r2SCAN run on MgNiPt5Au3 (C2/m) finished: ρ_calc = 17.55 g cm⁻³, energy above the lowest-energy combination of other phases = 66 meV/atom, cohesive energy per atom = 4.72 eV per atom, D(E_F) = 0.52 per eV per atom
r2SCAN run on Al2Os2Si (I4mm, #107) finished: ρ_calc = 11.54 g cm⁻³, energy above the lowest-energy combination of other phases = -48 meV/atom, cohesive energy per atom = 6.21 eV per atom
r²SCAN+U run on Ni3Na2O7 (P6_3/m, #176) finished: ρ_calc = 4.32 g cm⁻³, energy above the lowest-energy combination of other phases = 61 meV/atom
r2SCAN run on KSr3SbO6 (R-3c) finished: ρ_calc = 5.11 g cm⁻³, energy above the lowest-energy combination of other phases = -1 meV/atom, cohesive energy per atom = 4.85 eV per atom
r²SCAN+rVV10 run on Rh2BaSb2 (P4/nmm, #129) finished: ρ_calc = 8.51 g cm⁻³, energy above the lowest-energy combination of other phases = 22 meV/atom, cohesive energy per atom = 4.68 eV per atom, D(E_F) = 0.52 per eV per atom
r²SCAN+rVV10 run on Cu11Cd6Sn5RuSiTe18Se6 (P1) finished: ρ_calc = 6.00 g cm⁻³, energy above the lowest-energy combination of other phases = 89 meV/atom, cohesive energy per atom = 3.23 eV per atom, D(E_F) = 0.00 per eV per atom
r2SCAN run on RuLaCa2O6 (Pc, #7) finished: ρ_calc = 5.22 g cm⁻³, energy above the lowest-energy combination of other phases = -18 meV/atom, cohesive energy per atom = 5.86 eV per atom
r²SCAN+rVV10 run on Sm3Sc(HO2)(SeO4)4(OH)3·4H2O (P1, #1) finished: ρ_calc = 4.20 g cm⁻³, energy above the lowest-energy combination of other phases = 28 meV/atom
r²SCAN+D4 run on CuHf4Ge4Se12 (R3m) finished: ρ_calc = 6.56 g cm⁻³, energy above the lowest-energy combination of other phases = 66 meV/atom, D(E_F) = 0.20 per eV per atom
r²SCAN+U run on Li4Mn7O16 (R-3m) finished: ρ_calc = 4.01 g cm⁻³, energy above the lowest-energy combination of other phases = 101 meV/atom, D(E_F) = 0.27 per eV per atom
r2SCAN run on Au3Ca8Si12 (Cmmm, #65) finished: ρ_calc = 4.14 g cm⁻³, energy above the lowest-energy combination of other phases = 23 meV/atom, cohesive energy per atom = 4.23 eV per atom, D(E_F) = 0.23 per eV per atom
r2SCAN run on IrSnI5 (P-1, #2), without spin polarization finished: ρ_calc = 5.27 g cm⁻³, cohesive energy per atom = 2.73 eV per atom